DFT results

Sc2Zr5O13 (space group R3, rhombohedral)
functional: r2SCAN
lattice thermal conductivity along a at 300 K by the Boltzmann equation in r2SCAN: 1.81 W/(m K)
lattice thermal conductivity along b at 300 K by the Boltzmann equation in r2SCAN: 1.81 W/(m K)
lattice thermal conductivity along c at 300 K by the Boltzmann equation in r2SCAN: 2.10 W/(m K)
free path beyond which half of the heat is carried at 300 K by the Boltzmann equation in r2SCAN: 15.4 nm
mean lattice thermal conductivity with one isotope of each element at 300 K by the Boltzmann equation in r2SCAN: 1.91 W/(m K)
share of the heat-carrying phonons' scattering that is by four-phonon collisions at 300 K by the Boltzmann equation in r2SCAN: 18.8 %

Ca2Cd3Se4S (space group I-4m2, tetragonal)
functional: r2SCAN
lattice thermal conductivity along a at 300 K by the Boltzmann equation in r2SCAN: 3.58 W/(m K)
lattice thermal conductivity along b at 300 K by the Boltzmann equation in r2SCAN: 3.58 W/(m K)
lattice thermal conductivity along c at 300 K by the Boltzmann equation in r2SCAN: 1.42 W/(m K)
free path beyond which half of the heat is carried at 300 K by the Boltzmann equation in r2SCAN: 20.1 nm
mean lattice thermal conductivity with one isotope of each element at 300 K by the Boltzmann equation in r2SCAN: 2.90 W/(m K)
share of the heat-carrying phonons' scattering that is by four-phonon collisions at 300 K by the Boltzmann equation in r2SCAN: 18.2 %

β-lanthanum disulfide
functional: r2SCAN
lattice thermal conductivity along a at 300 K by the Boltzmann equation in r2SCAN: 3.06 W/(m K)
lattice thermal conductivity along b at 300 K by the Boltzmann equation in r2SCAN: 2.33 W/(m K)
lattice thermal conductivity along c at 300 K by the Boltzmann equation in r2SCAN: 3.13 W/(m K)
free path beyond which half of the heat is carried at 300 K by the Boltzmann equation in r2SCAN: 21.9 nm
mean lattice thermal conductivity with one isotope of each element at 300 K by the Boltzmann equation in r2SCAN: 2.85 W/(m K)
share of the heat-carrying phonons' scattering that is by four-phonon collisions at 300 K by the Boltzmann equation in r2SCAN: 4.7 %

CaSnO3 (space group R-3)
functional: r2SCAN+rVV10
lattice thermal conductivity along a at 300 K by the Boltzmann equation in r2SCAN: 14.62 W/(m K)
lattice thermal conductivity along b at 300 K by the Boltzmann equation in r2SCAN: 14.62 W/(m K)
lattice thermal conductivity along c at 300 K by the Boltzmann equation in r2SCAN: 10.16 W/(m K)
free path beyond which half of the heat is carried at 300 K by the Boltzmann equation in r2SCAN: 80.2 nm
mean lattice thermal conductivity with one isotope of each element at 300 K by the Boltzmann equation in r2SCAN: 13.34 W/(m K)
share of the heat-carrying phonons' scattering that is by four-phonon collisions at 300 K by the Boltzmann equation in r2SCAN: 3.1 %
observed: CaSnO3 (Pnma): thermal conductivity 0.0333 W/(cm K), or 3.33 W/(m K) (338.6 K, specimen density 5.08 g/cm3, 0.57% water absorption)

CdInSbTe (space group R3m, rhombohedral)
functional: r2SCAN+rVV10
lattice thermal conductivity along a at 300 K by the Boltzmann equation in r2SCAN: 5.42 W/(m K)
lattice thermal conductivity along b at 300 K by the Boltzmann equation in r2SCAN: 5.42 W/(m K)
lattice thermal conductivity along c at 300 K by the Boltzmann equation in r2SCAN: 5.07 W/(m K)
free path beyond which half of the heat is carried at 300 K by the Boltzmann equation in r2SCAN: 106.7 nm
mean lattice thermal conductivity with one isotope of each element at 300 K by the Boltzmann equation in r2SCAN: 5.36 W/(m K)
share of the heat-carrying phonons' scattering that is by four-phonon collisions at 300 K by the Boltzmann equation in r2SCAN: 26.0 %

Be2SnSiSb4 (space group I-4)
functional: r2SCAN
lattice thermal conductivity along a at 300 K by the Boltzmann equation in r2SCAN: 27.02 W/(m K)
lattice thermal conductivity along b at 300 K by the Boltzmann equation in r2SCAN: 27.02 W/(m K)
lattice thermal conductivity along c at 300 K by the Boltzmann equation in r2SCAN: 22.92 W/(m K)
free path beyond which half of the heat is carried at 300 K by the Boltzmann equation in r2SCAN: 395.0 nm
mean lattice thermal conductivity with one isotope of each element at 300 K by the Boltzmann equation in r2SCAN: 26.77 W/(m K)
share of the heat-carrying phonons' scattering that is by four-phonon collisions at 300 K by the Boltzmann equation in r2SCAN: 7.9 %

ternary skutterudite Rh2Ge3S3 (space group R-3)
functional: r2SCAN
lattice thermal conductivity along a at 300 K by the Boltzmann equation in r2SCAN: 12.36 W/(m K)
lattice thermal conductivity along b at 300 K by the Boltzmann equation in r2SCAN: 12.36 W/(m K)
lattice thermal conductivity along c at 300 K by the Boltzmann equation in r2SCAN: 12.64 W/(m K)
free path beyond which half of the heat is carried at 300 K by the Boltzmann equation in r2SCAN: 194.1 nm
mean lattice thermal conductivity with one isotope of each element at 300 K by the Boltzmann equation in r2SCAN: 12.64 W/(m K)
share of the heat-carrying phonons' scattering that is by four-phonon collisions at 300 K by the Boltzmann equation in r2SCAN: 2.0 %

PbSb2O6-type calcium metaantimonate
functional: r2SCAN
lattice thermal conductivity along a at 300 K by the Boltzmann equation in r2SCAN: 16.60 W/(m K)
lattice thermal conductivity along b at 300 K by the Boltzmann equation in r2SCAN: 16.60 W/(m K)
lattice thermal conductivity along c at 300 K by the Boltzmann equation in r2SCAN: 6.11 W/(m K)
free path beyond which half of the heat is carried at 300 K by the Boltzmann equation in r2SCAN: 44.9 nm
mean lattice thermal conductivity with one isotope of each element at 300 K by the Boltzmann equation in r2SCAN: 13.26 W/(m K)
share of the heat-carrying phonons' scattering that is by four-phonon collisions at 300 K by the Boltzmann equation in r2SCAN: 4.3 %

Cd2UO5 (space group C2/c, monoclinic)
functional: r2SCAN
lattice thermal conductivity along a at 300 K by the Boltzmann equation in r2SCAN: 1.69 W/(m K)
lattice thermal conductivity along b at 300 K by the Boltzmann equation in r2SCAN: 1.39 W/(m K)
lattice thermal conductivity along c at 300 K by the Boltzmann equation in r2SCAN: 1.14 W/(m K)
free path beyond which half of the heat is carried at 300 K by the Boltzmann equation in r2SCAN: 3.4 nm
mean lattice thermal conductivity with one isotope of each element at 300 K by the Boltzmann equation in r2SCAN: 1.41 W/(m K)
share of the heat-carrying phonons' scattering that is by four-phonon collisions at 300 K by the Boltzmann equation in r2SCAN: 22.4 %

cadmium diarsenide (space group I4122, tetragonal)
functional: r2SCAN+rVV10
lattice thermal conductivity along a at 300 K by the Boltzmann equation in r2SCAN: 2.72 W/(m K)
lattice thermal conductivity along b at 300 K by the Boltzmann equation in r2SCAN: 2.72 W/(m K)
lattice thermal conductivity along c at 300 K by the Boltzmann equation in r2SCAN: 5.51 W/(m K)
free path beyond which half of the heat is carried at 300 K by the Boltzmann equation in r2SCAN: 62.6 nm
mean lattice thermal conductivity with one isotope of each element at 300 K by the Boltzmann equation in r2SCAN: 3.67 W/(m K)
share of the heat-carrying phonons' scattering that is by four-phonon collisions at 300 K by the Boltzmann equation in r2SCAN: 11.0 %

Ca2ZrO4 (space group P4122)
functional: r2SCAN
lattice thermal conductivity along a at 300 K by the Boltzmann equation in r2SCAN: 8.93 W/(m K)
lattice thermal conductivity along b at 300 K by the Boltzmann equation in r2SCAN: 8.93 W/(m K)
lattice thermal conductivity along c at 300 K by the Boltzmann equation in r2SCAN: 9.91 W/(m K)
free path beyond which half of the heat is carried at 300 K by the Boltzmann equation in r2SCAN: 85.3 nm
mean lattice thermal conductivity with one isotope of each element at 300 K by the Boltzmann equation in r2SCAN: 9.35 W/(m K)
share of the heat-carrying phonons' scattering that is by four-phonon collisions at 300 K by the Boltzmann equation in r2SCAN: 2.4 %

zincblende magnesium telluride
functional: r2SCAN+rVV10
lattice thermal conductivity along a at 300 K by the Boltzmann equation in r2SCAN: 15.29 W/(m K)
lattice thermal conductivity along b at 300 K by the Boltzmann equation in r2SCAN: 15.29 W/(m K)
lattice thermal conductivity along c at 300 K by the Boltzmann equation in r2SCAN: 15.29 W/(m K)
free path beyond which half of the heat is carried at 300 K by the Boltzmann equation in r2SCAN: 122.8 nm
mean lattice thermal conductivity with one isotope of each element at 300 K by the Boltzmann equation in r2SCAN: 16.04 W/(m K)
share of the heat-carrying phonons' scattering that is by four-phonon collisions at 300 K by the Boltzmann equation in r2SCAN: 18.0 %